antiparallel bilayer of WSi2N4 on MoSi2N4 in AbBcBbA CbBaBbC stacking, site letters run upward, cations lowercase and anions uppercase, layers constrained to equal in-plane lattice constants by rev-vdW-DF2 (remark: not checked against measurements) -> electrostatic potential step (vacuum above minus below) 1.3 mV, interlayer shear mode of rigid layers 8.4 cm-1, interlayer breathing mode of rigid layers 28.0 cm-1
a bilayer of WSSe (Se-W-S from the bottom) on MoSSe (S-Mo-Se from the bottom) in AbA BaB stacking, sites lettered from the bottom, anions in capitals, strained to a common lattice by optB86b-vdW (remark: not checked against measurements) -> electrostatic potential step (vacuum above minus below) 59.0 mV, interlayer shear mode of rigid layers 18.7 cm-1, interlayer breathing mode of rigid layers 30.6 cm-1